| crystal | space group | system | method | remark | result |
|---|---|---|---|---|---|
| baddeleyite-type HfO2 | - | Li-C pair (Li_i–C_O), most stable geometry for each charge state | DD-r²SCAN | the supercell may bias an open shell's anisotropy; not checked against measurements | strain derivative of the formation energy in charge state 0 under tensile biaxial strain in the (001) plane -128 meV/%; strain derivative of the defect formation energy under uniaxial tension along [100], charge state 0 -80 meV/% |
| alpha-Al2O3 | R-3c | C on Al's site next to F on O's site, in its lowest form at each charge | DFT-HSE06 | the supercell may bias an open shell's anisotropy; not checked against measurements | biaxial strain coefficient of the formation energy ((001) plane, tensile strain positive) in charge state +1, Fermi energy at the valence-band maximum 224 meV/%; minimum ∂E_form/∂ε over orientations, uniaxial tension along [100] with lateral relaxation, charge state +1, Fermi level at Ev 70 meV/%; upper limit over orientations of the formation energy vs. tensile strain slope, uniaxial stress along [100], charge +1, Fermi energy at the valence band edge 92 meV/% |